First-principles data

Crystal	System	Functional	Remark	log10 of the rate constant in s⁻¹ from the pre-reaction complex at 25 °C	log10 per-bond rate (s⁻¹, equilibrated with 1 bar of gas, 25 °C)
SiO$_{2}$ glass with six Si atoms per OH group (represented by Si$_{36}$O$_{75}$H$_{6}$)	reaction Si-OH + H2S → Si-SH + H2O of one molecule with one Si-OH bond, one site selected for low TS energy, d(Si–O) = 1.61 Å, ∠Si–O–H = 119°, attacked Si with 4 O neighbors, leaving O with 1 H and 1 Si	transition-state theory on r2SCAN+rVV10	not checked against measurements; the glass is a bond-switching model; may be several orders of magnitude too high; the highest of 2 saddles; no tunnelling or back reaction	-17.9	-18.0